DFT results

According to r²SCAN, Mg2Zn2Se3Te (R3m) has an enthalpy of formation of -1.07 eV/atom.
At the LDA level, Sc2GeTe (P6_3/mmc) shows a N(E) within ~0.2 eV of EF of 0.222 states/eV per atom.
According to PBE0, RbKNaAs (F-43m) (on the lattice of RbKNaSb) has a computed Eg^dir of 1.217 eV.
At the r²SCAN level, Ca2HgZnTe4 (R3m) shows an average electron effective mass of 0.12 m_0.
According to HSE06, Y2ZnPt3 (R-3m) (at the lattice parameters of Y2ZnNi3) has a N(E) within ~0.2 eV of EF of 0.351 states/eV per atom.
According to PET-OMat-S (machine-learned potential), Ba4PbO5 (I4) has an atomic volume of 21.5 A^3/atom.
According to HSE06, MgHgSn2P4 (I-4) (+1.6% uniaxial deformation along [001]) has a computed VBM–CBM gap of 1.28 eV.
According to r²SCAN, Tl2BaSn2Te4 (C2/m) (+1.5% uniaxial deformation along [010]) has a maximum first-shell Ba–neighbour separation r_max of 3.503 Å and an average strain perpendicular to the loading direction of -0.419 %.